We ran HSE06-D3(BJ) on r2SCAN+rVV10 geometries on one O atom on free-standing monolayer 1H-MoS2 with a double S vacancy spanning both faces at minimum separation (remark: r2SCAN+rVV10 missed the one such barrier measured; bonds of the sheet break open; only between two bound sites, not for getting free; assumes that the spin changes freely; leaving the opening costs more; partly strain, at r2SCAN+rVV10's lattice constant) and found that its activation energy for crossing the sheet from the site where it lands is 0.98 eV.
When the reaction Si-O + NH3 → Si-NH2 + H-O of one molecule with one Si-O bond in vitreous TiSi2O6 (one representative site: d(Si–O) = 1.6 Å, attacked Si neighbors 4 O, leaving O neighbors 1 Si + 2 Ti, ∠Si–O–X = 100°, 151° from this bond) is calculated with r2SCAN+rVV10 (remark: a learned potential made the glass; other bonds change too; includes a lasting rearrangement of the glass), the zero-point energy correction to the pre-reaction complex energy (relative to the free gas and the empty glass) is 0.16 eV.
We ran r2SCAN meta-GGA on an O atom (bonded to 1 In and 2 Ga at 1.83 to 2.10 Å) in amorphous InGaO_x (In/Ga = 1/1) (quenched structure 7, no defects) (remark: such values missed their lab check; a learned potential made the glass) and found that its ¹⁷O quadrupole coupling constant (C_Q) is 5.11 MHz and its EFG asymmetry parameter η is 0.38.
We ran DD-PBE0 on HSE06 geometries on Fe on the Si site (Fe_{Si}) in zinc-blende Si0.5Ge0.5 (atomically ordered alloy, net charge -1, electron spin 5/2, point symmetry close to -43m) (remark: the ground state is unsure) and found that its total net spin on iron atoms is 3.64 electrons, its total net spin on germanium atoms is 0.79 electrons and its total net spin on silicon atoms is 0.57 electrons.